Calculated properties

Formula	Space group	Functional	Debye temperature from elastic wave velocities [K]
Sc2TaPt3	No. 71	DFT-PBEsol	259.3
LiIrS2	No. 164	DFT-PBEsol	336.8
Sc2AlInO6	No. 14	SevenNet-0+D3(BJ) (machine-learned potential)	608.3
K2PBr5	No. 107	DFT-PBEsol	153.3